Compound; Space group; System; Functional; First-step weight loss due to CO2 release [%]
triclinic Na2C3O7; P-1, No. 2; species: CO2, start: crystal; r2SCAN; 22.7